Calculated properties

* a Si vacancy with added H near the interface of SiO2 on the polar faces of 4H-SiC, 0.7 Å into the 4H-SiC from interface 1, the Si face, (0001), of 4H-SiC against SiO2: HSE06 (remark: one site in one model) net spin moment (charge state -3) 0.00 μB, length of the H atom's shortest bond, to C (charge state -3) 1.102 Å, intrinsic atomic orbital (IAO) charge of the H atom (charge state -3) 0.24 e